Crystal & Symmetry & Method & Remark & Energy of mixing from WNi6Ga and TaNi6Ga in the P4/mmm structure [meV/atom] \\
\hline
TaWNi12Ga2 & I4/mmm & WC & doubtful: it includes the strain energy of another functional's geometry & -3.308 \\